First-principles data

Compound; Symmetry; System; Theory; Remark; Result
non-crystalline In–Ga–Zn oxide with [In]:[Ga]:[Zn] = 1:2:1; -; O atom (bonded to 2 In and 1 Ga at 1.83 to 2.27 Å), defect-free, quenched sample 3; r²SCAN; "such values missed their lab check; a learned potential made the glass"; "oxygen-17 quadrupolar coupling C_Q 3.99 MHz; EFG asymmetry parameter η 0.13"
F in place of one Ir atom in the top plane of the Ir(100) surface; -; F relaxes off the site; rev-vdW-DF2; "this method missed its lab check on pure metals; the real surface reconstructs, unlike this one"; "substitution energy ΔE_sub (F source: HF gas minus 0.5 H2, Ir sink: solid Ir) 0.70 eV; ΔE_seg (this site minus the equivalent site at 3.8 Å depth) -3.69 eV"
a-InGaZnO4 at a low density of 5.24 g/cm³; -; "Ga atom (neighbours O at 1.83, 1.83 and 1.87 Å; H at 1.62 Å; nearest metal Ga at 3.03 Å; 1.62 Å from the defect) at an O vacancy holding one H (charge -1; as H on metal; the missing O was bonded to 2 In and 1 Ga; nearest metals Ga at 1.8 Å, In at 2.2 Å, In at 2.5 Å, Ga at 3.2 Å and In at 3.5 Å)"; LAK on r2SCAN geometries; "such values missed their lab check; a learned potential made the glass; metals trap two of the electrons, and in HSE06 such forms are almost never as stable as charge +1; includes a lasting rearrangement of the glass"; "⁷¹Ga quadrupolar coupling constant C_Q 9.8 MHz; EFG asymmetry parameter η 0.39"
Al1 Ni1; Pm-3m; vacancy-mediated Fe diffusion, on Al's site, paired with a vacancy of Al; r²SCAN; not checked against measurements; binding energy of the solute–vacancy pair (positive values mean binding) 0.03 eV
one V atom on free-standing graphene with a divacancy rebuilt as three pentagons and three heptagons; -; -; RPBE on r2SCAN+rVV10 geometries; the same calculation in r2SCAN+rVV10 missed its lab check; "E_ads at the most favorable site, referenced to the isolated atom, positive for binding 2.30 eV; penetration transition-state energy vs. free atom 0.82 eV; energy at the most stable site relative to an adatom on the pristine sheet -1.65 eV; relative energy of the pass-through transition state (zero: adatom on pristine sheet) 1.47 eV"
amorphous In-Ga-Zn oxide (In:Ga:Zn = 3:1:1); -; "In atom (bonded to 6 O; 3.91 Å from the defect) at interstitial H (charge -1; as H on metal; nearest metals In at 1.9 Å, In at 2.1 Å, In at 2.9 Å, In at 3.2 Å and In at 3.7 Å)"; LAK on r2SCAN geometries; "such values missed their lab check, which had only other elements; a learned potential made the glass; usually not the lowest form at this charge; includes a lasting rearrangement of the glass; the sign means little, as η is near 1"; ¹¹⁵In quadrupolar coupling constant C_Q 134 MHz
Mo1 P1; P-6m2; suspended (0001)-oriented film, 1.11 nm in thickness,, 7 atomic layers, both faces P-terminated, 300 K, current along [1-100]; PBEsol + non-self-consistent spin-orbit coupling on rescaled r2SCAN geometries; "not checked against measurements; very sensitive to the Fermi level"; "conductance per unit width in the ballistic limit (Fermi energy shifted by -0.2 eV) 8.26 G₀/nm; conductance per unit width in the ballistic limit (Fermi energy shifted by -0.1 eV) 4.69 G₀/nm; conductance per unit width in the ballistic limit (Fermi energy shifted by +0.1 eV) 6.10 G₀/nm; conductance per unit width in the ballistic limit (Fermi energy shifted by +0.2 eV) 8.57 G₀/nm"
reaction [MnF2(H2O)4](aq) ⇌ [MnF2(OH)(H2O)3]⁻(aq) + H⁺(aq); -; -; ωB97M-V/SMD//B3LYP-D4 with 12 explicit outer waters; "this method missed its lab check; the method's mean absolute error on like measurements is 1.6 log units"; "negative base-10 logarithm of the acid dissociation constant at 25 °C 11.5; Δ_rG⦵(25 °C) 65.4 kJ mol⁻¹"
N diffusion into the Al-terminated Al3Ta(110) surface; -; 1.4 N atoms/nm², from its most stable site on the surface to that up to 2.15 Å deep; BEEF-vdW on rescaled rev-vdW-DF2 geometries; "not checked against measurements; a lower route may have been missed"; overall activation energy (no ZPE) 1.94 eV
Al2O3; -; recoiling O atom, corundum structure, bonded to 4 Al, 190-atom cell at 0 K, kicked about 3° off [10-10], 39° from pointing at a bonded neighbour, on a line that passes 0.2 Å from the O atom 2.9 Å ahead; r2SCAN molecular dynamics; not checked against measurements; "excess energy of the relaxed damaged cell over the undamaged cell following a recoil of 56.3 eV 11.47 eV; excess energy of the relaxed damaged cell over the undamaged cell following a recoil of 61.6 eV 11.47 eV"
CaF2; Fm-3m; vacancy of Ca next to interstitial H, charge -1, atom: F with 1 H at 1.11 Å, 1 F at 2.26 Å and 3 Ca at 2.48 to 2.53 Å, 1.1 Å from the defect; r2SCAN ΔSCF; such values missed their lab check, which had only other elements; "F 1s core-level binding energy shift from the defect-free crystal 1.19 eV; initial-state F 1s binding-energy shift with respect to the pristine crystal 0.88 eV; final-state contribution to the F 1s core-level shift relative to the perfect crystal 0.31 eV"
methylated silica glass (SiCOH) with equal numbers of methyl groups and Si atoms (simulation cell Si22C22O33H66); -; reaction Si-O + NH3 → Si-NH2 + H-O of one molecule with one Si-O bond, at one 1.62 Å bond picked as typical, with the attacked Si bonded to 3 O and 1 C, and the leaving O to 2 Si at an angle of 150° to the bond; PBE0-D3(BJ) on r2SCAN+rVV10 geometries; "not checked against measurements; the glass is a bond-switching model"; energy of the pre-reaction complex relative to the gas-phase molecule and the bare glass -0.15 eV
B-substituted wurtzite GaN (8.33% cation-site substitution); -; (0001) film at -1% biaxial strain, one quasi-random Ga44B4N48 cell, uniform polarization reversal through the layered hexagonal structure; GGA-PBEsol; not checked against measurements; "ferroelectric switching barrier 504.0 meV per formula unit; energy difference between the reversed and initial states at fixed dopant positions -0.1 meV per formula unit"
isolated slab with 5 metal-atom layers built from bulk P21/c Hf0.5Zr0.5O2 in the (111) orientation; -; Hf and Zr in alternate planes, with 3 HCl taken up on each face per 49 Å² cell; r2SCAN+rVV10; "the same calculation in HSE06 missed its lab check; sensitive to the arrangement of H; the k-mesh can miss a band edge"; "ionisation potential from the bulk valence band maximum at the higher-vacuum-level face 9.09 eV; ionization energy from the bulk VBM at the surface with the lower vacuum level 8.24 eV"
OH-covered a-SiO2 with 4.1 OH nm⁻²; -; "reaction O-H* + O-Ru(EtCp)* → (O)2Ru* + EtCpH (later ligand exchange; following O-H* + Ru(EtCp)(dmpd) → O-Ru(EtCp)* + Hdmpd; the grafted Ru is bonded to one O and one OH of the surface; dmpd = 2,4-dimethylpentadienyl), 1.45 nm² cell"; transition-state theory on HSE06-D3(BJ)//r2SCAN+rVV10; "r2SCAN+rVV10 missed its lab check on barriers; a spin crossing wasn't calculated; may be largely strain; one patch of a glass that a learned potential made; the products lie above the transition state"; "decadic logarithm of the kinetic constant for passing over the barrier, k in s⁻¹, at 100 °C -2.1; decadic logarithm of the kinetic constant for passing over the barrier, k in s⁻¹, at 200 °C 1.0; decadic logarithm of the kinetic constant for passing over the barrier, k in s⁻¹, at 300 °C 3.1; decadic logarithm of the kinetic constant for passing over the barrier, k in s⁻¹, at 400 °C 4.5"
Cu_5/α-MoO3(010) (clean surface); -; lowest form found, unreacted with the surface; r2SCAN+rVV10; "this method missed its lab check; an atom lies within the surface; the program warned about an electronic state"; energy per atom to break the cluster up completely into isolated adatoms on the surface 0.01 eV